Compound, Symmetry, System, Functional, Result, experiment
ZnSe, Pmmn, -, r²SCAN, lattice constant a 4.008 Å; lattice constant b 12.39 Å; lattice constant c 5.934 Å; density 4.882 g/cm³; mean distance to the nearest neighbour 2.436 Å; shortest distance between two atoms 2.426 Å, ZnSe (F-43m): density 5.26 g/cm³ (theoretical density)
Hf2Zr2S5Se3, No. 156, "P at the S position (site 5 of 5), 1/15 substitution", r2SCAN+D3(BJ), lattice constant a 3.696 Å; lattice constant c 23.68 Å; mean distance from the doped site to its 3 nearest neighbours 2.563 Å; change in volume per atom -0.981 %, -
MgCd2SSe2, P3m1, "Bi substituting for Se (next to 3 Cd and 3 Mg), 1 in 18", r²SCAN, lattice constant a 3.923 Å; lattice constant c 9.702 Å; mean distance from the doped site to its 6 nearest neighbours 2.954 Å; change in volume per atom 1.396 %, -
InAl5P5Sb, No. 8, "Ge at the P position (site 2 of 5), 1/15 substitution", r²SCAN, lattice constant a 13.39 Å; lattice constant b 3.961 Å; lattice constant c 11.41 Å; mean distance from the doped site to its 4 nearest neighbours 2.474 Å; change in volume per atom 0.583 %, -
Cu6SnWSe8, F-43m, "Mn substituting for Cu, 1 in 24", r²SCAN, lattice constant a 11.31 Å; mean distance from the doped site to its 4 nearest neighbours 2.496 Å; change in volume per atom 0.408 %, -
infinite-layer SrCuO2, P4/mmm, "F substituting for O, 1 in 16", r²SCAN, lattice constant a 3.931 Å; lattice constant c 3.433 Å; mean distance from the doped site to its 2 nearest neighbours 2.079 Å; change in volume per atom 0.819 %, -
NaLaC2O6, No. 26, "Lu at the La position, 1/4 substitution", r²SCAN, lattice constant a 5.135 Å; lattice constant b 6.374 Å; lattice constant c 7.077 Å; mean distance from the doped site to its 13 nearest neighbours 2.582 Å; change in volume per atom -3.224 %, -
La3Pt4Ga4, No. 12, "Ni at the Pt position (6-fold site), 1/12 substitution", r²SCAN, lattice constant a 8.469 Å; lattice constant b 14.43 Å; lattice constant c 4.210 Å; mean distance from the doped site to its 6 nearest neighbours 2.553 Å; change in volume per atom -0.839 %, -
L12 Ni3Sn, Pm-3m, "Zr substituting for Sn, 1 in 8", r²SCAN, lattice constant a 3.691 Å; mean distance from the doped site to its 12 nearest neighbours 2.616 Å; change in volume per atom 0.229 %, -
hexagonal-diamond Ge, P63/mmc, "Co substituting for Ge, 1 in 48", r²SCAN, lattice constant a 3.977 Å; lattice constant c 6.601 Å; mean distance from the doped site to its 4 nearest neighbours 2.275 Å; change in volume per atom -0.791 %, -
Sc2Rh5GaB2, No. 127, "C at the B position, 1/8 substitution", r²SCAN, lattice constant a 9.233 Å; lattice constant c 3.071 Å; mean distance from the doped site to its 6 nearest neighbours 2.171 Å; change in volume per atom -0.162 %, -
stannite Cu2ZnSiTe4, No. 121, "Nb at the Si position, 1/4 substitution", r²SCAN, lattice constant a 6.016 Å; lattice constant c 11.91 Å; mean distance from the doped site to its 4 nearest neighbours 2.675 Å; change in volume per atom 1.363 %, -
D019 Fe3Sn, No. 194, "Mg at the Fe position, 1/18 substitution", r²SCAN, lattice constant a 5.532 Å; lattice constant c 4.363 Å; mean distance from the doped site to its 12 nearest neighbours 2.766 Å; change in volume per atom 2.192 %, -
chalcopyrite CuGaTe2, -, "Cr at the Ga position, 1/10 substitution", r²SCAN, lattice constant a 6.025 Å; lattice constant c 12.05 Å; mean distance from the doped site to its 4 nearest neighbours 2.666 Å; change in volume per atom 0.082 %, -
ReO3-type TiF3, -, "O at the F position, 1/24 substitution", r²SCAN, lattice constant a 3.902 Å; mean distance from the doped site to its 2 nearest neighbours 1.822 Å; change in volume per atom -0.672 %, -
ZrAgZn2, No. 123, -, r²SCAN, lattice constant a 3.110 Å; lattice constant c 6.987 Å, -
PbSnO3, No. 148, -, r²SCAN, lattice constant a 5.431 Å; lattice constant c 20.45 Å; density 7.131 g/cm³; mean distance to the nearest neighbour 2.107 Å; shortest distance between two atoms 2.068 Å, PbSnO3 (phase not stated): density 8.1 g/cm³
In3Ga5N8, No. 8, "Ge at the In position (site 2 of 3), 1/6 substitution", r²SCAN, lattice constant a 10.75 Å; lattice constant b 6.606 Å; lattice constant c 5.713 Å; mean distance from the doped site to its 4 nearest neighbours 1.905 Å; change in volume per atom -1.236 %, -
Cu2GeS3, No. 44, "Na at the Ge position, 1/5 substitution", r²SCAN, lattice constant a 3.751 Å; lattice constant b 11.18 Å; lattice constant c 5.332 Å; mean distance from the doped site to its 4 nearest neighbours 2.590 Å; change in volume per atom 1.823 %, -
PtZn3, No. 59, "Co at the Pt position, 1/8 substitution", r²SCAN, lattice constant a 4.346 Å; lattice constant b 5.302 Å; lattice constant c 4.808 Å; mean distance from the doped site to its 12 nearest neighbours 2.624 Å; change in volume per atom -1.325 %, -
Tl2Au4S3, No. 59, "Pb at the Au position (site 2 of 2), 1/16 substitution", r²SCAN, lattice constant a 7.586 Å; lattice constant b 12.43 Å; lattice constant c 4.767 Å; mean distance from the doped site to its 2 nearest neighbours 2.847 Å; change in volume per atom 1.358 %, -
Sr4BiTe3, No. 221, "I at the Te position, 1/12 substitution", r²SCAN, lattice constant a 6.748 Å; mean distance from the doped site to its 6 nearest neighbours 3.484 Å; change in volume per atom 0.510 %, -
TiTaPt2Cu4, Pmm2, -, r²SCAN, lattice constant a 3.735 Å; lattice constant b 3.868 Å; lattice constant c 7.637 Å; density 13.14 g/cm³; mean distance to the nearest neighbour 2.623 Å; mean distance from Cu to its 12 nearest neighbours 2.682 Å, -
Ag2HgSiSTe3, Cm, -, HSE, lattice constant a 9.158 Å; lattice constant b 8.664 Å; lattice constant c 7.445 Å; density 5.980 g/cm³; mean distance to the nearest neighbour 2.458 Å; mean distance from Si to its nearest neighbour 2.078 Å, -
LiNbO3-type ZnTiO3, -, "Mg at the Ti position, with 25% magnesium", r²SCAN, lattice constant a 5.069 Å; lattice constant c 13.88 Å; mean distance from the doped site to its 3 nearest neighbours 2.044 Å; change in volume per atom 0.392 %, -
YSiO, No. 166, "As at the Si position, 1/14 substitution", r²SCAN, lattice constant a 3.775 Å; lattice constant c 25.12 Å; mean distance from the doped site to its 3 nearest neighbours 2.453 Å; change in volume per atom 0.085 %, -
Tl3BS3, No. 11, "Co at the B position, 1/4 substitution", r2SCAN+rVV10, lattice constant a 5.434 Å; lattice constant b 9.805 Å; lattice constant c 6.631 Å; mean distance from the doped site to its 3 nearest neighbours 2.123 Å; change in volume per atom 1.159 %, -
SrMg2Cu2Sn2, No. 166, -, r²SCAN, lattice constant a 4.527 Å; lattice constant c 26.66 Å; density 5.273 g/cm³; mean distance to the nearest neighbour 2.801 Å; shortest distance between two atoms 2.642 Å, -
Ti6MoCo5, No. 71, -, GGA-PBEsol, lattice constant a 4.189 Å; lattice constant b 5.964 Å; lattice constant c 12.56 Å, -
Mg3Zn4S5Se2, No. 160, "Sb at the Se position (next to 4 Mg), 1/6 substitution", r²SCAN, lattice constant a 3.933 Å; lattice constant c 69.10 Å; mean distance from the doped site to its 4 nearest neighbours 2.719 Å; change in volume per atom 1.273 %, -
Zr5TiC6, No. 2, "Cl at the C position (next to 6 Zr), 1/18 substitution", r²SCAN, lattice constant a 3.322 Å; lattice constant b 6.639 Å; lattice constant c 7.415 Å; mean distance from the doped site to its 6 nearest neighbours 2.533 Å; change in volume per atom 2.381 %, -
IrRh5Al6, No. 12, "Ga at the Al position (next to 2 Ir and 6 Rh), 1/18 substitution", r²SCAN, lattice constant a 4.218 Å; lattice constant b 12.65 Å; lattice constant c 5.963 Å; mean distance from the doped site to its 8 nearest neighbours 2.587 Å; change in volume per atom 0.142 %, -